DFT results

When Ta-doped 180° (100) domain wall (Ta on the Hf site) in the polar orthorhombic Pca2_1 phase of HfO$_2$ (tetragonal mode flipped across the wall, polar layers aligned, charge state +1, fractional position (0, 0, 0) in the non-polar parent cell, 1 defect per 51 Å² of wall, O passing through the cation plane as the wall moves) is calculated with HSE06 on r2SCAN+rVV10 geometries (remark: not checked against measurements; a well on the path isn't counted; uncorrected for its images' field, which can attract the wall), the migration barrier for the domain-wall step through the defect, easier direction is 0.154 eV, the harder-direction activation barrier for a domain-wall step across the defect is 0.228 eV, the overall activation energy for the domain wall to cross the defect, easier direction is 0.176 eV and the highest overall energy barrier for domain-wall motion past the defect in the harder direction is 0.228 eV.
When La_Al at the 180° domain wall parallel to (10$\bar{1}$0) in hexagonal wurtzite AlN (IDB* zigzag wall, q = 0, 185 Å² of wall per defect, wall kept planar as it moves) is calculated with PBEsol on r2SCAN+rVV10 geometries (remark: not checked against measurements; the path didn't fully converge), the migration barrier for the domain-wall step through the defect, easier direction is 5.534 eV, the harder-direction activation barrier for a domain-wall step across the defect is 5.668 eV, the overall activation energy for the domain wall to cross the defect, easier direction is 5.666 eV and the highest overall energy barrier for domain-wall motion past the defect in the harder direction is 5.723 eV.
When Nb in place of Hf at the 180° domain wall on (100) in polar orthorhombic (Pca21) HfO2 (with the tetragonal pattern reversed and the polar layers in register, charge +1, defect at (0, 0, 0) of the non-polar parent's cell, one defect per 51 Å² of wall, wall moving with oxygen crossing the cation plane) is calculated with PBEsol on r2SCAN+rVV10 geometries (remark: not checked against measurements; uncorrected for its images' field, which can attract the wall), the migration barrier for the domain-wall step through the defect, easier direction is 0.128 eV, the harder-direction activation barrier for a domain-wall step across the defect is 0.200 eV, the overall activation energy for the domain wall to cross the defect, easier direction is 0.197 eV and the highest overall energy barrier for domain-wall motion past the defect in the harder direction is 0.200 eV.
When Er_Al at the 180° domain wall parallel to (11$\bar{2}$0) in hexagonal wurtzite AlN (armchair inversion domain boundary, defect charge state 0, one defect per 107 Å² of wall area, wall kept planar as it moves) is calculated with PBEsol on r2SCAN+rVV10 geometries (remark: not checked against measurements), the migration barrier for the domain-wall step through the defect, easier direction is 1.688 eV, the harder-direction activation barrier for a domain-wall step across the defect is 1.688 eV, the overall activation energy for the domain wall to cross the defect, easier direction is 1.960 eV, the highest overall energy barrier for domain-wall motion past the defect in the harder direction is 1.960 eV and the E$_b$ of the pristine domain wall (same wall area) is 1.873 eV.
When Lu_Al at the 180° domain wall parallel to (10$\bar{1}$0) in hexagonal wurtzite AlN (IDB* zigzag wall, q = 0, 185 Å² of wall per defect, wall kept planar as it moves) is calculated with r2SCAN+rVV10 (remark: not checked against measurements), the migration barrier for the domain-wall step through the defect, easier direction is 5.988 eV, the harder-direction activation barrier for a domain-wall step across the defect is 6.115 eV, the overall activation energy for the domain wall to cross the defect, easier direction is 6.081 eV, the highest overall energy barrier for domain-wall motion past the defect in the harder direction is 6.115 eV and the E$_b$ of the pristine domain wall (same wall area) is 6.034 eV.
We ran r2SCAN+rVV10 on V_O at the 180° (010) domain wall in orthorhombic Pca2_1 HfO$_2$ (with the tetragonal pattern reversed and the polar layers in register, which is locally Pbca, at +1% biaxial strain across the polar axis, charge +2, defect at (0.25, 0.75, 0.25) of the non-polar parent's cell, 3-fold O site, one defect per 53 Å² of wall, wall moving with oxygen crossing the cation plane) (remark: not checked against measurements; uncorrected for its images' field, which can attract the wall) and found that its migration barrier for the domain-wall step through the defect, easier direction is 1.006 eV, its harder-direction activation barrier for a domain-wall step across the defect is 1.085 eV, its overall activation energy for the domain wall to cross the defect, easier direction is 1.170 eV and its highest overall energy barrier for domain-wall motion past the defect in the harder direction is 1.170 eV.